Simulation summary

1. TiZrSeTe3 (space group No. 156): rVV10 heat of formation -0.74 eV per atom
2. Sc2Ag4Cu2B (space group No. 139): DFT (LDA) (remark: doubtful: it includes the strain energy of another functional's geometry) heat of formation 0.07 eV per atom
3. CsKLi2Te2 (space group No. 164): TM heat of formation -1.06 eV per atom
4. PdZn7 (space group No. 225): hybrid DFT (HSE06) heat of formation -0.20 eV per atom